Calculated properties

compound & symmetry & system & method & remark & result \\
\hline
α-Al2O3 & R-3c & Pt_Al defect, total magnetic moment 1 μB for q = -4 and 0 μB for q = -5 & r2SCAN meta-GGA & it has rearranged away from the named sites; one charge is never the lowest (negative U); the same atoms are lower as another defect; an unsure charge correction; such values missed their lab check & relaxation energy (charge -4, from the geometry of charge -5) 1.86 eV; relaxation energy (charge -5, from the geometry of charge -4) 2.20 eV \\
oxygen vacancy in amorphous mixed In–Mg oxide, metal ratio In:Mg = 5:1 & - & per-site values, averaged & DD-PBE0 + transition-state theory with r2SCAN prefactors & a learned potential made the glass; not checked against measurements; only 6 of 24 sites gave a value; in r2SCAN it would probably ionise first at most sites; a larger cell would probably lower r2SCAN's barrier at most sites & log10 of the lowest-barrier hop's rate per second (charge 0, the vacancy moves, at 100 °C) -7.9; log10 of the lowest-barrier hop's rate per second (charge 0, the vacancy moves, at 250 °C) -1.7; log10 of the lowest-barrier hop's rate per second (charge 0, the vacancy moves, at 400 °C) 1.7 \\